First-principles data

* Sn₂Co₃ in R-3m: r2SCAN meta-GGA elastic constant (C11) 205 GPa, elastic constant (C12) 96.2 GPa, elastic constant (C13) 52.8 GPa, elastic constant (C33) 198 GPa, elastic constant (C44) 60.7 GPa, elastic constant (C14) -11.5 GPa